With HSE06 ΔSCF on r2SCAN+rVV10 geometries, we obtain for a Hf atom (bonded to 4 N, and to 2 O of the surface) of intact adsorbed Hf(NMe2)4 on OH-terminated m-HfO2(-111) (terminal OH: 2.3 nm⁻², bridging OH: 2.3 nm⁻²) (adsorption density 0.76 nm⁻²) (remark: its lab check passed, but had no case like this; its calibration, in a metal, may not carry over; at best metastable, as a reacted form is lower; less sure for a transition metal in a compound) a core-level Hf 4f7/2 binding energy (from the vacuum level of the adsorbate-free surface, calibrated to one measured line) of 20.95 eV.